Relaxed structures from a DFT study of an As dangling bond (backed by two Ga and one In) near the interface of Al2O3 on In0.5Ga0.5As(110)

They can include metastable forms and reference structures, such as a clean host or a free molecule. Learned potentials proposed many of the starting structures, and made any amorphous part.

A reaction's end (Al60As54Ga30H5In24O91, net moment 1 μB), relaxed in r2SCAN:
264
Lattice="11.849 0 0 0 12.4576 0 0.4713 -0.3127 30.4117" pbc="T T T"
As 1.636 4.077 0.154
As 1.625 8.177 0.192
As 7.368 8.26 0.175
As 1.605 12.362 0.327
As 7.828 4.152 0.443
Ga 3.085 6.131 0.491
Ga 9.088 1.915 0.64
Ga 8.909 6.464 0.671
Ga 8.933 10.052 0.718
Ga 2.733 10.242 0.824
As 7.732 12.289 0.798
Ga 2.724 2.024 0.856
H 8.525 12.306 2.088
In 0.212 4.073 2.365
In 0.269 8.169 2.439
In 6.11 4.102 2.493
In 6.057 8.152 2.458
In 0.155 12.296 2.514
As 4.44 2.054 2.609
As 4.43 6.102 2.584
As 10.434 6.15 2.573
As 4.4 10.191 2.621
As 10.43 10.185 2.65
As 10.477 1.976 2.651
In 5.833 12.338 2.686
As 1.681 4.029 4.585
As 7.645 4.009 4.63
Ga 9.019 6.091 4.64
As 1.732 8.13 4.623
As 7.614 8.144 4.593
As 1.718 12.309 4.64
Ga 8.986 1.925 4.665
Ga 3.053 1.964 4.686
Ga 3.117 6.064 4.661
Ga 3.06 10.218 4.706
Ga 8.975 10.216 4.658
As 7.587 12.305 4.67
As 10.342 1.89 6.747
In 6.05 3.97 6.728
In 11.938 3.972 6.672
As 4.439 6.033 6.741
As 10.343 6.047 6.731
In 6.035 8.111 6.696
In 11.942 8.12 6.666
As 10.348 10.204 6.709
In 11.95 12.282 6.704
As 4.422 1.909 6.756
As 4.442 10.196 6.751
In 6.021 12.289 6.771
Ga 3.028 1.881 8.812
Ga 8.99 1.865 8.842
As 1.654 3.945 8.787
As 7.623 3.933 8.836
Ga 3.039 6.012 8.777
Ga 8.982 6.016 8.815
As 1.676 8.093 8.758
As 7.625 8.094 8.788
Ga 3.044 10.168 8.793
Ga 8.988 10.174 8.774
As 1.681 12.25 8.798
As 7.623 12.25 8.84
As 4.43 5.97 10.817
In 11.934 8.055 10.842
As 4.422 10.133 10.845
As 10.336 10.148 10.837
As 4.386 1.841 10.891
In 6.012 3.889 10.917
In 11.932 3.907 10.898
As 10.324 5.98 10.907
In 6.01 8.052 10.858
In 5.985 12.237 10.89
In 11.947 12.228 10.89
As 10.323 1.833 10.953
Ga 8.873 10.148 12.827
Ga 3.124 5.933 12.893
As 1.721 7.993 12.887
Ga 3.07 10.087 12.906
Ga 3.079 1.827 13.001
Ga 8.925 1.832 13.035
As 1.709 3.893 12.966
Ga 8.911 5.937 12.96
As 7.574 8.033 12.958
As 1.729 12.18 12.957
As 7.526 12.225 13.007
As 7.537 3.882 13.061
In 11.808 7.957 14.821
As 10.292 10.054 14.781
In 11.853 12.127 14.923
As 4.437 5.893 14.991
As 10.249 5.875 15.028
As 4.404 10.035 14.993
As 10.409 1.804 15.071
As 4.444 1.851 15.127
In 11.981 3.912 15.062
In 6.015 7.971 15.079
In 5.977 12.143 15.181
In 6.16 3.836 15.337
Ga 2.647 6.256 16.649
Ga 2.689 9.863 16.743
Ga 8.994 9.96 16.843
Ga 2.749 1.923 16.926
As 1.645 12.158 16.953
As 7.948 12.18 16.959
As 1.084 8.066 17.086
Ga 8.94 5.798 17.16
As 7.564 7.9 17.233
As 1.503 4.146 17.284
Ga 9.639 1.987 17.434
As 7.752 3.691 17.517
H 3.494 9.457 18.147
O 3.642 6.632 18.244
H 6.353 0.742 18.265
O 10.371 10.046 18.255
O 10.917 2.964 18.52
H 6.481 2.294 18.554
O 3.274 1.521 18.824
O 6.096 1.44 18.912
O 9.962 5.606 18.93
O 10.445 0.626 18.954
Al 11.385 4.581 19.211
Al 10.965 11.456 19.156
Al 2.07 0.178 19.299
O 4.995 3.997 19.324
Al 3.87 8.073 19.316
Al 3.937 5.432 19.484
Al 7.057 8.575 19.647
O 5.26 9.202 19.56
O 8.1 9.991 19.614
Al 9.772 9.2 19.723
O 0.766 11.275 19.762
Al 3.708 2.844 19.879
O 8.784 7.774 19.915
Al 11.189 1.925 19.997
O 6.346 11.656 20.08
O 2.706 4.315 20.174
O 3.227 11.325 20.162
O 1.117 1.441 20.287
Al 8.971 6.136 20.314
O 2.275 8.439 20.258
O 0.627 5.791 20.408
O 4.578 6.789 20.413
Al 4.919 10.74 20.401
Al 1.898 10.171 20.505
Al 6.266 4.114 20.599
O 7.323 5.538 20.632
Al 6.367 0.873 20.681
O 11.302 8.651 20.657
O 10.092 10.85 20.731
O 10.986 3.69 20.808
Al 8.09 11.281 20.763
Al 0.792 7.498 20.866
O 8.115 0.603 21.038
O 6.281 2.542 21.293
O 6.738 8.115 21.423
O 3.558 2.256 21.549
Al 1.625 4.74 21.517
Al 5.892 6.541 21.598
O 10.679 1.26 21.67
Al 1.888 1.858 21.819
O 5.273 4.819 21.863
O 9.838 6.03 21.907
O 5.215 0.451 21.951
Al 11.195 10.059 21.958
O 1.214 10.058 22.133
O 4.978 10.28 22.15
Al 9.005 1.504 22.207
Al 10.234 4.305 22.286
O 7.786 10.59 22.408
O 1.19 3.291 22.524
Al 6.472 9.382 22.601
O 8.816 3.235 22.652
O 2.595 5.587 22.711
O 0.578 7.198 22.694
Al 5.021 2.13 22.787
O 1.437 0.572 22.953
Al 10.641 7.259 23.014
Al 11.483 0.515 23.053
O 5.174 6.796 23.184
O 10.43 8.987 23.17
Al 4.777 11.758 23.218
Al 4.301 5.2 23.336
O 11.054 11.335 23.293
O 8.969 0.538 23.701
O 11.2 4.501 23.73
Al 1.968 9.802 23.706
O 6.52 2.058 23.938
Al 1.959 6.761 23.922
O 2.889 8.325 23.87
O 4.346 3.539 23.951
Al 7.976 11.498 23.966
O 4.149 0.895 24.07
Al 7.66 3.393 24.123
O 3.19 11.061 24.127
O 6.159 8.879 24.236
O 6.271 11.812 24.178
Al 0.514 3.082 24.304
O 11.214 1.659 24.359
Al 4.528 7.803 24.439
Al 2.426 0.63 24.454
O 6.999 4.862 24.638
O 10.161 6.815 24.643
Al 10.721 10.134 24.597
O 2.104 2.315 24.918
O 3.599 6.144 24.908
O 0.707 9.798 24.909
O 8.874 10.373 24.973
Al 6.06 0.817 25.23
Al 9.549 1.371 25.226
Al 11.273 5.43 25.278
O 8.876 3.013 25.369
O 0.927 6.505 25.406
Al 3.754 2.868 25.468
O 12.13 3.924 25.864
Al 6.579 8.598 25.936
O 2.111 -0.085 26.042
O 7.761 0.545 25.951
Al 3.333 11.099 25.976
O 7.556 7.103 26.087
Al 9.306 7.115 26.177
O 4.843 8.268 26.163
O 5.023 1.87 26.319
Al 6.891 5.398 26.277
O 4.938 11.486 26.321
O 10.785 10.382 26.381
Al 3.808 5.688 26.627
O 3.042 4.054 26.681
O 10.239 5.73 26.777
O 2.53 9.784 26.83
Al 0.666 10.02 26.77
Al 9.001 10.177 26.804
O 10.134 1.49 26.881
O 7.161 9.897 26.972
O 5.404 5.523 27.05
Al 9.022 3.131 27.165
Al 1.383 3.737 27.235
Al 1.217 6.896 27.16
O 9.473 8.446 27.314
O 2.934 7.036 27.447
O 7.763 4.392 27.485
Al 3.753 8.649 27.543
O 12.176 8.352 27.598
Al 7.935 0.412 27.718
Al 5.761 10.806 27.719
Al 1.793 0.407 27.792
O 0.98 2.053 27.81
O 0.52 11.549 27.944
O 0.795 5.335 27.955
O 9.102 11.549 27.992
Al 4.969 1.296 28.07
Al 11.124 1.931 28.247
O 6.295 -0.038 28.292
O 3.408 0.631 28.305
O 8.067 2.063 28.261
O 10.434 3.578 28.33
Al 10.908 5.274 28.358
O 4.744 9.655 28.533
Al 10.695 8.315 28.64
Al 6.974 3.392 28.84
Al 10.752 11.552 28.791
O 5.446 2.662 29
O 10.549 6.661 29.37
O 10.726 0.782 29.514
O 10.607 9.879 29.503
H 4.628 5.827 29.757

A reaction's end (Al60As54Ga30H5In24O91, net moment 1 μB), relaxed in r2SCAN:
264
Lattice="11.849 0 0 0 12.4576 0 0.4713 -0.3127 30.4117" pbc="T T T"
As 1.625 4.087 0.143
As 1.615 8.191 0.177
As 7.349 8.239 0.169
As 1.597 12.379 0.326
As 7.828 4.106 0.424
Ga 3.074 6.143 0.476
Ga 9.082 1.872 0.64
Ga 8.89 6.435 0.645
Ga 8.923 10.021 0.707
Ga 2.722 10.255 0.813
As 7.723 12.262 0.798
Ga 2.721 2.044 0.854
H 8.516 12.268 2.089
In 0.209 4.083 2.355
In 0.263 8.176 2.424
In 6.108 4.108 2.475
As 10.426 6.157 2.547
In 6.048 8.163 2.455
In 0.155 12.301 2.514
As 10.479 1.98 2.639
As 4.437 2.067 2.604
As 4.428 6.111 2.566
As 4.395 10.206 2.608
As 10.427 10.191 2.634
In 5.828 12.351 2.682
As 7.653 4.038 4.605
As 1.683 4.056 4.573
Ga 3.121 6.088 4.644
Ga 9.023 6.121 4.618
As 1.737 8.154 4.604
As 7.617 8.173 4.58
Ga 8.978 10.245 4.646
As 1.722 12.333 4.636
Ga 3.054 1.991 4.681
Ga 8.991 1.952 4.651
Ga 3.063 10.243 4.695
As 7.59 12.335 4.658
In 0.103 8.166 6.648
As 10.356 1.934 6.729
As 4.43 1.952 6.746
In 6.056 4.013 6.696
In 11.95 4.017 6.663
As 4.449 6.077 6.72
As 10.355 6.093 6.704
In 6.044 8.156 6.685
As 4.452 10.241 6.737
As 10.357 10.249 6.696
In 0.113 12.324 6.701
In 6.031 12.334 6.76
As 1.694 8.156 8.735
Ga 3.045 1.939 8.807
Ga 9.008 1.925 8.821
As 1.674 4.005 8.774
As 7.644 3.994 8.791
Ga 3.054 6.075 8.758
Ga 8.999 6.079 8.785
As 7.639 8.155 8.773
Ga 3.064 10.229 8.784
Ga 9.001 10.235 8.762
As 1.697 12.308 8.793
As 7.64 12.313 8.822
As 4.451 6.052 10.794
In 11.955 8.144 10.816
As 4.45 10.215 10.836
As 10.349 10.226 10.828
As 4.406 1.916 10.886
As 10.35 1.907 10.929
In 6.028 3.968 10.858
In 11.957 3.982 10.887
As 10.357 6.059 10.864
In 6.037 8.131 10.852
In 6.012 12.316 10.874
In 11.967 12.295 10.888
Ga 8.906 10.232 12.835
Ga 3.128 6.044 12.858
Ga 8.959 6.028 12.917
As 1.752 8.111 12.851
As 7.607 8.112 12.949
Ga 3.125 10.186 12.915
Ga 3.088 1.907 12.996
Ga 8.95 1.901 13.003
As 1.74 3.984 12.951
As 7.581 3.972 12.975
As 1.748 12.263 12.958
As 7.55 12.306 12.989
In 11.867 8.097 14.796
As 10.321 10.173 14.803
As 10.347 5.987 14.948
As 10.45 1.931 15.041
As 4.404 6.05 14.965
As 4.47 10.143 15.004
In 11.908 12.235 14.96
As 4.441 1.945 15.125
In 6.056 3.986 15.139
In 12.047 4.001 15.068
In 6.074 8.069 15.094
In 6.021 12.288 15.155
Ga 2.638 6.324 16.681
Ga 2.775 9.939 16.78
Ga 9.024 10.015 16.864
As 7.885 3.755 17.043
As 1.749 12.245 16.962
As 7.97 12.279 16.99
Ga 2.874 1.995 17.052
Ga 9.05 5.926 17.069
As 1.117 8.17 17.074
As 7.614 7.977 17.239
As 1.526 4.165 17.323
Ga 9.681 1.809 17.405
O 3.661 6.691 18.248
H 3.54 9.561 18.184
H 7.153 12.14 18.245
O 10.349 10.037 18.306
O 10.781 2.943 18.531
O 10.029 5.642 18.806
O 10.501 0.586 18.948
O 3.479 1.532 18.914
O 5.108 4.199 19.119
Al 11.408 4.573 19.16
Al 10.99 11.417 19.208
Al 2.181 0.203 19.307
Al 3.925 5.426 19.436
Al 3.847 8.034 19.406
H 8.781 3.505 19.604
O 5.285 9.087 19.583
Al 7.117 8.389 19.769
Al 9.761 9.14 19.754
O 8.069 9.903 19.772
O 0.801 11.281 19.762
O 8.847 7.678 19.923
Al 11.233 1.911 19.983
Al 4.17 2.813 19.981
O 6.304 11.682 20.05
O 2.869 4.194 20.191
Al 8.845 5.953 20.19
O 3.263 11.31 20.184
O 1.166 1.433 20.254
O 8.343 4.048 20.273
Al 6.475 4.188 20.329
O 0.732 5.767 20.337
O 6.999 5.99 20.258
O 2.249 8.457 20.252
O 5.981 2.405 20.413
Al 4.943 10.65 20.352
Al 1.907 10.18 20.522
O 4.367 6.732 20.556
O 11.309 8.634 20.67
Al 6.348 0.781 20.795
O 11.102 3.666 20.783
O 10.101 10.847 20.773
Al 0.797 7.465 20.851
Al 8.143 11.23 20.875
O 8.087 0.587 21.122
Al 1.712 4.691 21.438
O 6.719 8.134 21.546
Al 5.842 6.538 21.562
O 10.705 1.209 21.651
O 3.627 2.262 21.663
Al 1.954 1.872 21.767
O 9.759 5.963 21.838
O 5.547 4.649 21.86
Al 11.203 10.016 21.98
O 5.241 0.477 22.074
O 1.214 10.04 22.146
O 4.978 10.265 22.113
Al 10.183 4.255 22.2
Al 9.058 1.433 22.267
O 1.238 3.276 22.498
O 7.784 10.655 22.527
O 8.838 3.127 22.737
O 2.648 5.505 22.692
O 0.556 7.118 22.662
Al 6.485 9.427 22.68
O 1.512 0.559 22.91
Al 10.59 7.197 22.941
Al 11.573 0.457 22.989
Al 4.87 2.043 22.999
O 5.182 6.678 23.193
O 10.422 8.941 23.168
Al 4.711 11.672 23.208
Al 4.374 5.092 23.282
O 11.079 11.309 23.313
O 11.174 4.459 23.662
Al 1.945 9.719 23.719
O 9.018 0.528 23.8
O 2.87 8.244 23.839
O 6.464 1.973 23.916
Al 1.96 6.668 23.89
O 4.329 3.496 24.038
Al 7.626 3.287 24.147
O 3.179 10.962 24.134
O 4.107 0.798 24.172
Al 0.56 3.121 24.226
Al 7.906 11.578 24.186
O 6.157 11.679 24.193
O 11.343 1.639 24.287
O 6.083 8.817 24.262
Al 4.503 7.71 24.427
Al 2.363 0.648 24.489
O 10.104 6.76 24.584
Al 10.684 10.093 24.6
O 6.976 4.752 24.688
O 2.106 2.328 24.944
O 3.572 6.087 24.914
O 0.676 9.733 24.915
O 8.841 10.313 24.994
Al 9.788 1.443 25.154
Al 11.218 5.388 25.215
Al 5.849 0.622 25.312
O 8.871 2.931 25.384
O 0.888 6.447 25.367
Al 3.724 2.89 25.578
O 12.087 3.888 25.815
O 7.552 0.29 25.933
O 2.054 -0.123 26.036
Al 6.517 8.532 25.955
Al 3.287 11.063 25.964
O 7.5 7.039 26.086
Al 9.253 7.064 26.121
O 4.785 8.192 26.18
Al 6.849 5.33 26.301
O 4.878 11.528 26.349
O 4.969 1.846 26.376
O 10.754 10.344 26.393
Al 3.772 5.679 26.637
O 2.983 4.055 26.74
O 10.183 5.678 26.725
O 10.141 1.387 26.849
O 2.493 9.755 26.828
Al 0.629 9.97 26.768
Al 8.958 10.116 26.805
O 7.097 9.842 26.98
O 5.359 5.446 27.071
Al 1.158 6.84 27.119
Al 8.967 3.061 27.16
Al 1.311 3.707 27.214
O 9.429 8.385 27.277
O 7.726 4.324 27.506
O 2.866 6.998 27.454
Al 3.691 8.604 27.547
O 12.132 8.298 27.579
Al 7.851 0.313 27.676
Al 5.709 10.766 27.73
Al 1.747 0.365 27.803
O 0.94 2.019 27.799
O 0.72 5.291 27.93
O 0.489 11.502 27.949
O 9.047 11.49 27.988
Al 4.925 1.246 28.123
Al 11.089 1.872 28.235
O 8.009 1.969 28.201
O 6.234 -0.099 28.349
O 3.357 0.595 28.313
O 10.385 3.514 28.288
Al 10.833 5.225 28.313
O 4.679 9.624 28.524
Al 10.645 8.262 28.608
Al 10.706 11.5 28.762
Al 6.949 3.312 28.853
O 5.42 2.597 29.063
O 10.491 6.608 29.334
O 10.691 0.73 29.499
O 10.567 9.826 29.474
H 4.617 5.84 29.742

A reaction's end (Al60As54Ga30H5In24O91, net moment 1 μB), relaxed in r2SCAN:
264
Lattice="11.849 0 0 0 12.4576 0 0.4713 -0.3127 30.4117" pbc="T T T"
As 1.655 4.15 0.111
As 1.609 8.259 0.158
As 7.34 8.265 0.153
As 1.635 0.016 0.284
As 7.802 4.148 0.425
Ga 3.082 6.226 0.461
Ga 9.051 1.902 0.641
Ga 8.877 6.458 0.645
Ga 8.916 10.023 0.719
Ga 2.779 2.13 0.827
Ga 2.729 10.323 0.766
As 7.711 12.284 0.787
H 8.521 12.296 2.068
In 0.213 4.155 2.319
In 6.037 8.242 2.436
In 0.259 8.251 2.41
In 6.097 4.2 2.473
As 10.427 6.226 2.53
In 0.153 12.387 2.459
As 10.476 2.059 2.61
As 4.445 2.151 2.606
As 4.413 6.198 2.558
As 4.388 10.292 2.568
As 10.431 10.27 2.624
In 5.829 -0.027 2.674
As 1.674 4.161 4.545
As 7.618 8.285 4.549
As 1.71 -0.017 4.588
As 7.589 -0.01 4.647
Ga 8.986 2.065 4.625
As 7.65 4.153 4.585
Ga 3.103 6.2 4.632
Ga 9.022 6.231 4.594
As 1.724 8.265 4.59
Ga 8.977 10.358 4.636
Ga 3.041 2.097 4.666
Ga 3.053 10.353 4.651
In 11.944 4.151 6.64
In 6.033 8.293 6.646
In 11.943 8.31 6.641
In 11.951 0.007 6.658
As 4.419 2.087 6.726
As 10.345 2.074 6.698
In 6.038 4.15 6.663
As 4.435 6.218 6.699
As 10.355 6.231 6.667
As 4.446 10.38 6.68
As 10.346 10.391 6.686
In 6.024 0.015 6.75
As 1.687 0.018 8.745
As 1.671 4.169 8.748
As 7.626 4.167 8.746
Ga 3.042 6.245 8.739
Ga 8.989 6.245 8.729
As 1.683 8.328 8.725
As 7.627 8.318 8.73
Ga 3.054 10.399 8.719
As 7.622 0.029 8.819
Ga 3.041 2.103 8.795
Ga 8.989 2.098 8.784
Ga 8.978 10.405 8.75
As 4.449 10.417 10.746
In 11.935 0.04 10.824
In 6.017 4.174 10.816
As 4.415 6.249 10.784
As 10.366 6.255 10.783
In 6.014 8.32 10.8
In 11.943 8.356 10.816
As 10.325 10.42 10.814
In 6.006 0.059 10.893
As 4.396 2.116 10.881
As 10.331 2.112 10.878
In 11.954 4.166 10.861
Ga 3.044 6.281 12.829
Ga 8.974 6.26 12.814
Ga 3.12 10.443 12.803
Ga 8.893 10.431 12.834
As 1.722 0.033 12.878
Ga 8.933 2.115 12.949
As 7.576 4.202 12.918
As 7.579 8.316 12.9
As 1.721 8.383 12.865
As 7.562 0.066 13.002
Ga 3.079 2.117 13.002
As 1.703 4.194 12.951
In 11.848 0.013 14.836
As 10.428 6.326 14.821
As 4.528 10.559 14.813
As 4.307 6.29 14.922
In 5.896 8.366 14.939
In 11.959 8.464 14.939
As 10.248 10.416 14.853
As 10.386 2.161 15.016
In 5.942 4.246 15.023
As 4.419 2.126 15.141
In 11.985 4.204 15.064
In 6.219 0.148 15.3
Ga 8.662 6.289 16.475
Ga 2.61 6.471 16.718
Ga 3.032 10.391 16.717
As 7.841 4.087 16.788
As 1.587 -0.029 16.922
Ga 8.901 10.372 16.918
Ga 2.786 2.088 17.047
As 7.44 8.298 17.083
As 1.419 8.54 17.148
As 1.454 4.307 17.331
Ga 9.852 1.577 17.393
As 7.807 0.107 17.474
H 4.035 10.535 17.931
O 3.626 6.571 18.336
O 10.312 9.974 18.259
O 10.895 2.754 18.53
O 3.404 1.449 18.906
O 10.532 0.439 19.005
H 7.934 2.462 19.069
O 5.116 4.006 19.163
Al 11.364 4.385 19.233
O 9.822 5.169 19.17
Al 11.01 11.279 19.205
Al 2.144 0.109 19.295
H 8.759 3.804 19.339
Al 3.922 5.221 19.418
Al 3.857 7.782 19.596
Al 7.037 8.409 19.614
O 5.144 8.978 19.574
O 8.088 3.158 19.737
O 8.77 7.604 19.744
Al 9.747 9.053 19.691
O 8.064 9.828 19.696
O 0.816 11.123 19.706
Al 11.227 1.756 20.038
Al 4.084 2.641 20.036
O 6.271 11.487 20.095
O 2.846 4.052 20.229
O 1.139 1.274 20.326
O 3.209 11.221 20.254
Al 6.431 3.884 20.407
O 0.71 5.626 20.443
Al 8.951 6.033 20.36
O 2.288 8.302 20.353
Al 4.856 10.544 20.37
O 5.841 2.188 20.51
Al 1.889 10.05 20.536
O 7.296 5.461 20.614
O 4.529 6.464 20.556
O 11.281 8.479 20.655
Al 6.282 0.581 20.822
O 10.093 10.699 20.753
Al 8.103 11.139 20.793
O 11.087 3.48 20.859
Al 0.786 7.329 20.919
O 8.027 0.461 21.141
O 6.716 7.925 21.384
Al 1.713 4.538 21.507
Al 5.96 6.258 21.608
O 10.661 1.073 21.693
O 3.545 2.086 21.71
Al 1.875 1.709 21.856
O 5.495 4.404 21.929
O 9.824 5.901 21.954
Al 11.177 9.893 21.98
O 5.2 0.303 22.122
O 4.973 10.104 22.137
Al 9.009 1.361 22.242
O 1.188 9.91 22.156
Al 10.246 4.154 22.277
O 7.773 10.428 22.419
O 1.201 3.143 22.586
Al 6.469 9.196 22.568
O 8.78 3.094 22.651
O 2.661 5.387 22.724
O 0.588 7.032 22.731
O 1.417 0.428 23.014
Al 4.827 1.909 23.006
Al 11.466 0.356 23.093
Al 10.653 7.096 23.059
O 5.226 6.534 23.183
O 10.421 8.821 23.184
Al 4.376 4.951 23.334
O 11.032 11.175 23.314
Al 4.751 11.516 23.291
O 8.948 0.385 23.729
Al 1.966 9.598 23.725
O 11.165 4.348 23.76
O 2.908 8.123 23.837
O 6.465 1.9 23.888
Al 1.995 6.552 23.931
Al 7.965 11.333 23.976
Al 7.598 3.25 24.125
O 4.285 3.352 24.071
O 4.104 0.679 24.216
O 6.153 8.677 24.2
O 3.206 10.828 24.166
O 6.264 11.617 24.221
Al 0.492 2.945 24.341
O 11.184 1.518 24.384
Al 4.546 7.586 24.416
Al 2.355 0.507 24.536
Al 10.717 9.971 24.612
O 6.912 4.696 24.676
O 10.159 6.681 24.682
O 3.622 5.972 24.928
O 0.698 9.612 24.922
O 2.072 2.176 25.015
O 8.865 10.206 24.975
Al 9.509 1.235 25.246
Al 6.007 0.615 25.284
Al 11.254 5.284 25.308
O 8.819 2.873 25.373
O 0.933 6.339 25.411
Al 3.711 2.734 25.609
O 12.102 3.784 25.906
Al 6.564 8.462 25.919
O 7.729 0.413 25.973
Al 3.327 10.965 26.006
O 7.535 6.963 26.093
O 4.831 8.128 26.144
O 2.049 12.187 26.078
Al 9.284 6.982 26.2
Al 6.854 5.266 26.304
O 4.934 11.408 26.333
O 5.054 1.766 26.367
O 10.779 10.269 26.383
Al 3.795 5.56 26.66
O 3.009 3.938 26.769
O 10.199 5.587 26.798
O 2.524 9.646 26.849
Al 0.66 9.898 26.782
Al 8.99 10.051 26.804
O 10.094 1.372 26.898
O 7.143 9.771 26.948
O 5.385 5.391 27.113
Al 8.993 3.011 27.174
Al 1.197 6.775 27.157
Al 1.343 3.621 27.302
O 9.456 8.327 27.319
O 7.741 4.27 27.497
O 2.913 6.91 27.456
Al 3.75 8.511 27.541
O 12.152 8.228 27.593
Al 7.931 0.297 27.739
Al 5.765 10.685 27.717
Al 1.768 0.263 27.868
O 0.958 1.922 27.852
O 0.749 5.237 27.972
O 0.501 11.4 27.983
O 9.085 11.423 27.992
Al 4.984 1.168 28.106
O 3.416 0.51 28.246
O 6.296 -0.17 28.319
Al 11.097 1.808 28.259
O 8.036 1.951 28.284
O 10.411 3.455 28.348
Al 10.867 5.159 28.384
O 4.741 9.536 28.512
Al 10.68 8.214 28.644
Al 10.729 11.439 28.802
Al 6.946 3.288 28.86
O 5.429 2.528 29.064
O 10.517 6.566 29.374
O 10.699 0.665 29.52
O 10.589 9.774 29.51
H 4.635 5.927 29.737
